Calculated properties

AM05 predicts that the (010) surface plane of monoclinic BiCuO$_2$ (space group No. 12) (3.6 Å film) (remark: doubtful: it includes the strain energy of another functional's geometry) has a surface energy of 0.30 J/m^2.

GAM gives orthorhombic Pb$_6$SSe$_3$Te$_2$ (space group No. 25) a calculated largest energy gap near the Fermi level of 0.733 eV and a calculated gap between the highest occupied and lowest unoccupied levels of 0.733 eV.

DFT-r2SCAN predicts that the (010) surface plane of orthorhombic scandium sesquisulfide (space group No. 70) (7.7 Å film) has a surface energy of 0.57 J/m^2.

DFT (LDA) predicts that a neutral cesium monovacancy in orthorhombic cesium tetrabromogallate (space group No. 62) (24-atom cell) has a calculated largest energy gap near the Fermi level of 3.072 eV and a calculated gap between the highest occupied and lowest unoccupied levels of 0.000 eV.